Simulation summary

Ti6Sr2O13 (space group No. 12), (4 0 1)-oriented surface by r2SCAN meta-GGA -> surface formation energy 0.93 J m⁻²